ordered Sc0.5Al0.5N [#156], at 10 GPa
functional: PBE0
calculated VBM–CBM gap: 3.8 eV